{"compound": "ordered Hf₀.₄Zr₀.₆S₂", "space_group": "I4/mmm", "method": "MACE-MPA-0 (machine-learned potential)", "E_f [eV atom⁻¹]": -1.28}
{"compound": "ordered LiAgSnSb₁.₅As₀.₅", "space_group": "Fmm2", "method": "SevenNet-l3i5 (machine-learned potential)", "V/N [Å³ per atom]": 27.3}
{"compound": "WMo5", "space_group": "P2/m", "system": "-1% uniaxial strain along [100]", "method": "GGA-PBEsol", "V/N [Å³ per atom]": 15.4}
{"compound": "ordered Ga₀.₅Al₀.₅As", "space_group": "P3m1", "method": "GW (G0W0@PBE)", "theoretical energy band gap [eV]": 1.08}
{"compound": "TiSnS₄", "space_group": "Pc", "method": "GGA-PBEsol", "V/N [Å³ per atom]": 19.0}
{"compound": "Ta₂NbPO₁₀", "space_group": "Pmm2", "method": "GGA-PBE", "remark": "doubtful", "electron band mass [m0]": 0.85}
{"compound": "SrPtZnGa", "space_group": "R3m", "method": "GGA-PBEsol", "V/N [Å³ per atom]": 22.2}
{"compound": "zinc selenide", "space_group": "P4/nmm", "method": "GW (G0W0@LDA)", "theoretical lowest direct bandgap [eV]": 2.493, "experiment": "ZnSe (F-43m): band gap 2.7 eV (p-type)"}
{"compound": "chromium(III) chloride", "system": "2D form, +3% biaxial strain in its plane", "method": "GGA-PBE", "max. atomic spin moment ms [μ_B]": 2.888, "E_strain [meV atom⁻¹]": 10.49, "average in-plane stress σ2D (+ tensile, − compressive) [N/m]": 1.336}
{"compound": "TaWAl", "space_group": "P-6m2", "method": "r²SCAN", "V/N [Å³ per atom]": 16.8}
{"compound": "YScAl₄N₆", "space_group": "Cm", "system": "-0.75% biaxial strain in the (001) plane", "method": "r²SCAN", "orientationally averaged effective hole mass (harmonic average) [m0]": 0.515, "E_strain [meV atom⁻¹]": 0.747, "mean biaxial stress (tension positive) [GPa]": -1.756}
{"compound": "Hf5Te4", "space_group": "I4/m", "method": "LAK", "DOS near EF (about ±0.2 eV) [states/eV per atom]": 0.512}